Cleavage through a sheet of Se on Cu sites in the (100) plane of Cu [Fm-3m] (3.92 Se per nm² or 1 per 4 primitive cells of the plane, neutral cell, cut between atomic planes 1.79 Å apart) was studied in PBEsol on rescaled r2SCAN geometries (remark: not checked against measurements), where its W_sep(with Se) − W_sep(pure) per Se atom for rigid cleavage equals -1.43 eV, its ideal cleavage strength (rigid separation, estimated at the opening where the r2SCAN stress peaks) equals 18.6 GPa and its relative change in maximum cleavage stress with respect to the pristine crystal, estimated at the separation where the r²SCAN traction peaks equals -25.4 %.

(111) cleavage through a layer of substitutional Se on Si sites in cobalt disilicide [Fm-3m, No. 225] (fluorite lattice, Se sheet at 2.05 per nm² = 1 per 4 2D primitive cells, neutral cell, interplanar spacing at the cut 1.53 Å, Si termination on both cleaved faces) was studied in r2SCAN meta-GGA (remark: not checked against measurements), where its W_sep(with Se) − W_sep(pure) per Se atom for rigid cleavage equals -2.17 eV, its peak tensile stress in unrelaxed cleavage equals 25.4 GPa and its peak traction change Δσ_max/σ_max,0 relative to the pure crystal equals -17.5 %.